Calculated properties

At the r²SCAN level, the TaVRe2 (331) surface in #225 shows a surface energy of 3.63 J/m2.

According to r2SCAN+rVV10, the (11-1) surface of Ga3N2O2F11 in C2/m (remark: may be polar) has a surface energy of 0.55 J/m2.

According to r²SCAN, the (0001) surface of W2IrN in P-6m2 has a surface energy of 2.33 J/m2.

At the r²SCAN level, the MgCl2 (311) surface in #227 shows a surface energy of 0.34 J/m2.